{"formula": "HfTaNb", "sg": "I4mm, #107", "xc": "PET-MAD-S 1.6 (machine-learned potential)", "volume [Å³ per atom]": 19.5}